[r2SCAN+U] monoclinic SrCuCdF7 (P21/c): formation energy = -2.66 eV per atom
[r2SCAN] monoclinic Lu2CoGe6 (C2/m): formation energy = -0.47 eV per atom
[r2SCAN+rVV10] tetradymite-type Hf2PTe2: formation energy = -1.18 eV per atom
[r2SCAN] tetragonal AgCuHgGeTe4 (I-4): formation energy = -0.14 eV per atom
[PBE0] triclinic BaHf15O31 (P1): formation energy = -3.54 eV per atom
[r2SCAN] C14 Laves phase KNa2: formation energy = 0.00 eV per atom; vs experiment: formation enthalpy -3.01 kJ/mol (C14)
[HSE06] rhombohedral Mg3Al2Se6 (R3): formation energy = -1.21 eV per atom
[r2SCAN] Y4RuIn3 (Im-3m): formation energy = -0.50 eV per atom
[r2SCAN] Hf3Tc2In (P4/mmm): formation energy = -0.51 eV per atom
[r2SCAN] rhombohedral Rh4GaGe3 (R3): formation energy = -0.54 eV per atom
[r2SCAN] hexagonal LuAl3C3 (P63/mmc): formation energy = -0.47 eV per atom
[r2SCAN] tetragonal V3Zn2 (I4/mmm): formation energy = -0.04 eV per atom